First-principles data

DFT (r2SCAN) gives Cs2GeAs2 (No. 72) an incompressibility of 17 GPa. r2SCAN+U predicts that MnTi3O8 (P2/m) has an incompressibility of 235 GPa. DFT (r2SCAN) gives Ti2ScNaSe2S4 (No. 12) an incompressibility of 30 GPa. DFT (r2SCAN) gives Ti4Mg3N2 (No. 194) an incompressibility of 101 GPa. DFT (r2SCAN) gives TaBi3Na4O12 (No. 148) an incompressibility of 71 GPa. DFT (PBEsol) gives Au3Ta7Ti2Hf3 (No. 65) an incompressibility of 171 GPa. DFT (r2SCAN) predicts that Al7Ga2 (No. 71) has an incompressibility of 85 GPa. DFT (r2SCAN) gives Al2Ac (No. 227) an incompressibility of 63 GPa. DFT (r2SCAN) predicts that Nb9O (No. 164) has an incompressibility of 189 GPa. DFT (r2SCAN) gives Cu2Ti2O (No. 164) an incompressibility of 153 GPa. DFT (r2SCAN) gives Ta2O5 (Pnma) an incompressibility of 68 GPa. DFT (r2SCAN) predicts that ReV5Si2 (No. 134) has an incompressibility of 236 GPa. DFT (r2SCAN) predicts that HgIr2Se4 (P2/m) has an incompressibility of 40 GPa. DFT (r2SCAN) predicts that V5NbTl2O16 (No. 11) has an incompressibility of 24 GPa. DFT (r2SCAN) predicts that NbZr2Ge2 (No. 65) has an incompressibility of 143 GPa. r2SCAN+U predicts that TcNi8Mg27O36 (No. 123) has an incompressibility of 176 GPa. r2SCAN+rVV10 predicts that CdCa3Se4 (No. 139) has an incompressibility of 57 GPa. r2SCAN+rVV10 gives BaMgI4 (I41/a) an incompressibility of 23 GPa. DFT (r2SCAN) predicts that Zn3CuZr5 (No. 107) has an incompressibility of 113 GPa. DFT (r2SCAN) gives GaTaHf2C2 (No. 164) an incompressibility of 179 GPa. DFT (r2SCAN) gives TcV2 (No. 139) an incompressibility of 246 GPa. DFT (r2SCAN) gives RhSr (No. 141) an incompressibility of 50 GPa. DFT (r2SCAN) gives Al2Si2Te7 (No. 5) an incompressibility of 20 GPa. r2SCAN+rVV10 predicts that K19BaOC8N16F3 (No. 8) has an incompressibility of 37 GPa.